DFT results

compound  space group  theory  result
TiW  Pmmn  DFT-r2SCAN  spectral extent of optical hyperbolicity 0.00 eV; ⟨ε2^inter⟩ (800–2500 nm) 45
SrZnOS  P2₁2₁2₁  DFT-r2SCAN  shortest Zn–O bond length 1.94 Å; shortest Zn–S bond length 2.33 Å; shortest Sr–O bond length 2.44 Å